Compound, Space group, System, Functional, Volume per atom [Å3/atom]
BeSb2, P2_1/c, at 5 GPa, r²SCAN, 24.5